Simulation summary

Within r2SCAN+rVV10, the etch step (*O)SiF3 + F(g) → *O• + SiF4(g) (F• breaking the last Si-O back bond, from the Si side; once the site has reacted with 1 HF) on a-SiO2 with 4.1 F/nm² (1.45 nm² cell, Si site starting with 1.56, 1.56 and 1.57 Å bonds to F and one 1.60 Å bond to O) (remark: one patch of a glass that a learned potential made; one site of one small amorphous model; the surface is metastable, as it has a lower form) is found to have a TS Bader partial charge on the reacting O atom of -1.46 e, a TS Bader partial charge on the reacting Si atom of 3.39 e and a TS Bader partial charge on the reacting F atom of -0.24 e. Within r2SCAN+rVV10, the reaction O-H* + O-TiBr3* → (O)2TiBr2* + HBr (later ligand exchange; following O-H* + TiBr4 → O-TiBr3* + HBr; the grafted Ti is bonded to one O and one OH of the surface) on anatase TiO2(001) with a terminal hydroxyl coverage of 4.7 OH/nm² (lateral cell area of 1.28 nm²) is found to have a QTAIM (Bader) charge of the reacting O atom at the transition state of -1.20 e, a QTAIM (Bader) charge of the reacting H atom at the transition state of 0.53 e, a QTAIM (Bader) charge of the reacting Ti atom at the transition state of 2.10 e and a QTAIM (Bader) charge of the reacting Br atom at the transition state of -0.60 e.